DFT results

According to GGA-PBEsol, BaLaFe₂O₅ (P4/mmm, No. 123) has a ΔE_f of -2.29 eV atom⁻¹.
According to GGA-PBEsol, CsMg₂Hg₂As₃ (Pmmm, No. 47) has a ΔE_f of -0.38 eV atom⁻¹.